Calculated properties

## SnAg2Cl6 in R-3, #148, -3% (0001) biaxial strain
rev-vdW-DF2 results
strain energy Es: 9.087 meV per atom
average of the two in-plane principal stresses (tension taken as positive): -1.926 GPa

## Ca2SnO4 (calcium orthostannate) in Pbam, #55, under biaxial strain of +3% in the (010) plane, other dimensions fixed
r²SCAN results
strain energy Es: 20.60 meV per atom
average of the two in-plane principal stresses (tension taken as positive): 8.145 GPa

## CrRuIrGa in R3m, +2% uniaxial strain along [1-100], other dimensions held
PET-OMat-S (machine-learned potential) results
strain energy Es: 6.458 meV per atom
σ (uniaxial, tension positive): 7.330 GPa

## Bi2GeO5 in Cmc2_1, #36, -3% (001) biaxial strain
PBEsol results
strain energy Es: 16.48 meV per atom
average of the two in-plane principal stresses (tension taken as positive): -6.124 GPa

## SnIn2AgAu2 in R3m, #160, -1.2% (0001) biaxial strain
PBEsol results
remark: doubtful
strain energy Es: 2.031 meV per atom

## In8IrLa2 in P4/mmm, #123, uniaxial strain ε = +2% along [110]
PET-MAD-S 1.6 (machine-learned potential) results
strain energy Es: 2.405 meV per atom
σ (uniaxial, tension positive): 1.546 GPa

## 4H-Ag in P63/mmc, -3% uniaxial strain along [0001], other dimensions held
PBEsol results
remark: doubtful: the k-mesh, or the interpolation on it, may be too coarse
strain energy Es: 10.25 meV per atom
σ (uniaxial, tension positive): -6.446 GPa

## AgCo7Ta4 in R-3m, #166, uniaxial strain ε = -1% along [1-100]
MACE-MPA-0 (machine-learned potential) results
strain energy Es: 0.942 meV per atom
σ (uniaxial, tension positive): -2.274 GPa

## Zn5HgSe3Te3 in P3m1, +4.5% shear strain between [11-20] and [1-100]
r²SCAN results
strain energy Es: 3.670 meV per atom
shear stress: 1.003 GPa

## Ni2Mo2W in I4mm, #107, uniaxial strain ε = -2.4% along [001]
EAM (force field) results
remark: doubtful: it relaxed to a cell whose proportions differ from the given one's by over 8%
strain energy Es: 4.674 meV per atom
σ (uniaxial, tension positive): -4.460 GPa

## Li2Si3O7 (lithium trisilicate) in Pbcm, #57, uniaxial strain ε = -0.8% along [100]
PBEsol results
strain energy Es: 0.202 meV per atom
σ (uniaxial, tension positive): -0.666 GPa

## ordered Si0.2Ge0.8 in R-3m, #166, -2% (11-20) biaxial strain
PBEsol results
strain energy Es: 9.973 meV per atom
average of the two in-plane principal stresses (tension taken as positive): -3.486 GPa

## AgPd4Mo in Pmmm, #47, -1.2% (010) biaxial strain
PET-OMAD-S (machine-learned potential) results
strain energy Es: 3.330 meV per atom
average of the two in-plane principal stresses (tension taken as positive): -2.760 GPa

## ordered Fe2Si1.5Ge1.5 in C222, #21, uniaxial strain ε = +1.5% along [001]
CHGNet 0.3.0+D3(BJ) (machine-learned potential) results
strain energy Es: 1.049 meV per atom
σ (uniaxial, tension positive): 1.777 GPa

## chalcopyrite CdSnP2 in I-42d, +1.5% biaxial strain in the (001) plane
PBEsol results
strain energy Es: 2.076 meV per atom
average of the two in-plane principal stresses (tension taken as positive): 1.173 GPa

## Li4Rb3KTe4 in I4mm, #107, under biaxial strain of -1.5% in the (001) plane, other dimensions fixed
PBEsol results
strain energy Es: 2.116 meV per atom
average of the two in-plane principal stresses (tension taken as positive): -0.766 GPa